Calculated properties

crystal; symmetry; theory; result
VMo7PdAu3; C2/m; r²SCAN; V/N 16 Å^3/atom
Na2HI; P4/nmm; r2SCAN+rVV10; E_f -0.9 eV per atom